{"compound": "Ge1 Sc1 Ta1(001)", "space_group": "I4/mmm, no. 139", "method": "r2SCAN meta-GGA", "surface energy per unit area [J m-2]": 1.0}
{"compound": "ordered W₀.₅Mo₀.₅Te₂(010)", "space_group": "Pmmn, no. 59", "method": "r2SCAN+rVV10", "surface energy per unit area [J m-2]": 0.2}
{"compound": "Al7Ge13Si4Te8", "space_group": "P3m1", "system": "(0001) surface", "method": "optB86b-vdW", "surface energy per unit area [J m-2]": 0.1}
{"compound": "Cd1 Cu1 Te3 Zn1(101̄)", "space_group": "Cm, no. 8", "method": "r2SCAN+rVV10", "surface energy per unit area [J m-2]": 0.5}
{"compound": "Al9 Ba1 Cs1 Mg7 N16 Sr2(010)", "space_group": "P1, no. 1", "method": "r2SCAN meta-GGA", "surface energy per unit area [J m-2]": 1.4}
{"compound": "Cu1 Nd1 O3(101̄4)", "space_group": "R3̄c, no. 167", "method": "r2SCAN+U", "surface energy per unit area [J m-2]": 1.2}
{"compound": "PtBi₂ (platinum dibismuthide)", "space_group": "I4/mmm, no. 139", "system": "(001) surface", "method": "r2SCAN+rVV10", "surface energy per unit area [J m-2]": 0.3}
{"compound": "Ca2PbSnSi2O10", "space_group": "P21", "system": "(10-1) surface", "method": "r2SCAN meta-GGA", "surface energy per unit area [J m-2]": 0.9}
{"compound": "Cs1 O6 Te2(022̄1)", "space_group": "R3̄m, no. 166", "method": "r2SCAN meta-GGA", "surface energy per unit area [J m-2]": 0.7}
{"compound": "K1 Se1 Te2 Th2(011̄2)", "space_group": "P3̄m1, no. 164", "method": "r2SCAN meta-GGA", "surface energy per unit area [J m-2]": 0.5}
{"compound": "S1 Te2(100)", "space_group": "C2, no. 5", "method": "r2SCAN+rVV10", "surface energy per unit area [J m-2]": 0.3}
{"compound": "Ga4 Ni1 Tb1(130)", "space_group": "Cmcm, no. 63", "system": "no spin", "method": "r2SCAN meta-GGA", "surface energy per unit area [J m-2]": 1.2}
{"compound": "Al1 Li1 Pt2(210)", "space_group": "Fm3̄m, no. 225", "method": "r2SCAN+rVV10", "surface energy per unit area [J m-2]": 1.9}
{"compound": "SrO (strontia)", "space_group": "P6₃/mmc, no. 194", "system": "(101̄0) surface", "method": "r2SCAN meta-GGA", "surface energy per unit area [J m-2]": 0.8}
{"compound": "Pd3 Sb4 Th3(110)", "space_group": "I4̄3d, no. 220", "system": "another cut", "method": "r2SCAN meta-GGA", "remark": "may be polar", "surface energy per unit area [J m-2]": 1.4}
{"compound": "PtCuBe2", "space_group": "P21", "system": "(100) surface", "method": "r2SCAN meta-GGA", "surface energy per unit area [J m-2]": 1.6}